Computed values

- transition state in the aqueous oxidation of the Si-Si bond of Si(OH)2-Si on an edge of a ten-atom cage cut from silicon and capped with H, as on a (100) face (a cluster model of silicon) by ClO⁻, 3 further explicit waters, etchant at 1 mol/L, one-step oxidation; at this point: 2 Si-O bonds form, Si-Si breaks and O-Cl breaks: ωB97M-V/SMD//B3LYP-D4 Si-Si Wiberg bond order (bond to the leaving group) 0.86, intrinsic atomic orbital charge on the central Si 1.17 e, intrinsic atomic orbital charge on the leaving Si -0.06 e, Si-O Wiberg bond order (forming bond) 0.21
- As substituting for Si at the metastable form of the coincidence interface of Si-terminated NiSi2(111) with N-terminated TiN(111), A = 0.88 nm² per solute, coincidence lattice of 7:12 surface meshes, azimuthal rotation 10.9°, TiN strained by -2.8% and -2.8%: DFT-r2SCAN (remark: not checked against measurements; an idealized interface, with no sites tried inside the TiN; the clean interface may be only metastable; the fracture surfaces are metastable; the conductor would break within itself first) free-surface segregation energy from a substitutional site in bulk NiSi2 (negative if bound) (solute on the NiSi2 fracture surface) -2.03 eV
- W (Im3̄m, #229), antimony atoms randomly occupying tungsten lattice sites, defect-to-lattice-site ratio 3.0:100: r2SCAN on PBEsol geometries rough share of the projected density of states at the Fermi level (on W) 99 %, rough share of the projected density of states at the Fermi level (on Sb) 1 %
- elementary step CpZrCl3* + Al(CH₃)₂Cl* → CpZrCl2* + Al(CH₃)₂Cl₂* on ZrAl₃(110) (D0_23, Al-terminated): harmonic transition-state theory on optB88-vdW//rev-vdW-DF2 (remark: the same calculation in rev-vdW-DF2 missed its lab check on barriers; further bonds break past the saddle) log10 of the forward rate constant in s⁻¹ (200 °C, per site at unit coverages) 2.0, log10 of the forward rate constant in s⁻¹ (300 °C, per site at unit coverages) 3.7, log10 of the forward rate constant in s⁻¹ (400 °C, per site at unit coverages) 4.9, log10 of the backward rate constant in s⁻¹ (300 °C, per site at unit coverages) 0.8
- Al(Me-amd)I2 adsorbed on Al/Ni-terminated NiAl(110), Me-amd: N,N'-dimethylacetamidinate: detailed balance with unit sticking on optB88-vdW//rev-vdW-DF2 (remark: the same calculation in rev-vdW-DF2 missed its lab check on binding energies; some starts fell apart, so it may be short-lived) log10 of the desorption rate constant in s⁻¹ (200 °C) 1.7
- β-Ga2O3 (C2/m), N on O's site next to a vacancy of Ga, on the Ga site with 4 O neighbours at a mean 1.84 Å and the O site with 3 Ga neighbours at a mean 1.87 Å, net spin 0 μB at charge +2 and 1 μB at charge +1: DD-r2SCAN + one-dimensional multiphonon theory with HSE06 coupling (remark: one charge is never the lowest (negative U); the same atoms are lower as another defect; it has rearranged away from the named sites; from an extrapolated curve; such values missed their lab check badly, and real capture can be far faster) direct multiphonon capture cross-section at 300 K (electron capture at charge +2) 3.8e-15 cm²
- GaN(0001) surface with 3/4 ML NH₂ and 1/4 ML NH₃ atop the surface Ga atoms, etch step *Ga + *NH2 + HCl(g) + H2O(g) → *Ga-Cl + H2O(g) + NH3(g) (HCl turning NH2 into NH3, with H2O as the proton's relay), in-plane supercell area: 1.05 nm2: transition-state theory on r2SCAN+rVV10 (remark: not checked against measurements; the polar slab has an unscreened field; the saddle may be that of another motion) log10 of the rate constant of crossing the barrier in s⁻¹ (from an intermediate, 25 °C) -5.2, log10 of the rate constant of crossing the barrier in s⁻¹ (from an intermediate, 250 °C) 3.5, log10 of the rate constant of crossing the barrier in s⁻¹ (from an intermediate, 600 °C) 8.3
- Ga-doped InP (F-43m, 3.1×10²⁰ cm⁻³, 1.56% of In sites substituted), without spin-orbit coupling, r2SCAN+rVV10 cell size and shape kept as before doping, periodically spaced neutral dopants: DFT-r2SCAN (remark: not checked against measurements) shift of the valence band edge on doping (aligned at the host's cores) -0.004 eV, spectral weight kept by the valence band edge 100 %, share of the valence band edge on Ga 0.2 %, shift of the conduction band edge on doping (aligned at the host's cores) -0.017 eV, spectral weight kept by the conduction band edge 99 %, share of the conduction band edge on Ga 1.1 %
- gaseous ZnCl2(SMe2), name: dichloro(dimethyl sulfide)zinc: binary-encounter-Bethe (BEB) theory on G0W0 levels//ωB97X-D3(BJ) (remark: not checked against measurements) total electron-impact ionization cross section at 12 eV 0.635 Å², total electron-impact ionization cross section at 15 eV 2.93 Å², total electron-impact ionization cross section at 20 eV 7.16 Å², total electron-impact ionization cross section at 30 eV 13.3 Å², total electron-impact ionization cross section at 50 eV 18.3 Å², total electron-impact ionization cross section at 70 eV 19.3 Å²
- GeSe glass, reaction Ge-Ge + H2S → Ge-SH + H-Ge of one molecule with one Ge-Ge bond, d(Ge–Ge) = 2.6 Å for a single typical bond, attacked Ge: 3 Se, 1 Ge, leaving Ge: 2 Se, 1 Ge, at 94/103° to the bond: PBE0-D3(BJ) on r2SCAN+rVV10 geometries (remark: not checked against measurements; a learned potential made the glass; other bonds change too) energy of the molecule beside the bond before it reacts (relative to the free gas and the empty glass) 0.62 eV
- amorphous SiO₂ surface at a coverage of 4.1 OH per nm², surface O atom (bonded to Si, and to Sn of the adsorbate; accepting an H bond from O; 0.4 Å below the adsorbate-free surface's top heavy atom) beside the adsorbed product of the step O-H* + Sn(NMe2)4 → O-Sn(NMe2)3* + HNMe2, adsorbate coverage of 0.69 per nm²: r2SCAN on r2SCAN+rVV10 geometries (remark: one small patch, and a learned potential made the glass; the surface is metastable, as it has a lower form; the product may have lower forms) Bader charge of O (ground state) -1.48 e, Bader charge of O (with the core hole, counting its charge) -0.86 e
- gaseous PPhCl2, name: dichloro(phenyl)phosphine: G0W0@ωB97X-D3(BJ)//ωB97X-D3(BJ) binding energy of occupied level 7 (counted from the highest, with levels of like energy grouped) 12.8 eV, binding energy of occupied level 8 (counted from the highest, with levels of like energy grouped) 13.1 eV, binding energy of occupied level 9 (counted from the highest, with levels of like energy grouped) 13.3 eV, binding energy of occupied level 10 (counted from the highest, with levels of like energy grouped) 14.5 eV, binding energy of occupied level 11 (counted from the highest, with levels of like energy grouped) 14.6 eV, binding energy of occupied level 12 (counted from the highest, with levels of like energy grouped) 15.0 eV